| crystal | symmetry | functional | remark | net magnetic moment μ [μB per atom] |
|---|---|---|---|---|
| NbTe5 | Cmcm | vdW-DF-cx | - | 0.00 |
| rutile MoO2 | #136 | r2SCAN+U+rVV10 | - | 0.67 |
| monoclinic Mg16In7SbP8N32 | #8 | r2SCANh | - | 0.00 |
| BaSi6ON8 | Imm2 | r2SCAN meta-GGA | - | 0.00 |
| orthorhombic CaLaCr2O6 | #31 | r2SCAN meta-GGA | - | 0.00 |
| rhombohedral MgCdO2 | #166 | r2SCAN+rVV10 | - | 0.00 |
| GdY3Fe4O12 | Pm | HSE06 hybrid DFT | the magnetic order is undecided | 0.35 |
| rhombohedral ScSnO2 | #166 | r2SCAN meta-GGA | - | 0.00 |
| tetragonal Ti8ON4 | #115 | r2SCAN meta-GGA | - | 0.00 |
| Ba16CaMn7I48 | P-1 | r2SCAN+U+rVV10 | the magnetic order is undecided | 0.07 |
| rhombohedral LiBiGe3Te5 | #160 | r2SCAN+rVV10 | - | 0.00 |
| beta-TaON | P21/c | r2SCAN+rVV10 | - | 0.00 |
| hexagonal MoRu7 | #187 | r2SCAN meta-GGA | - | 0.00 |
| Y2AgTe | Cmcm | r2SCAN+rVV10 | - | 0.00 |
| tetragonal HoAgTe2 | #113 | r2SCAN+rVV10 | 4f moments left out | 0.00 |
| LiNbO3-type ZnTiO3 | #161 | r2SCANh | - | 0.00 |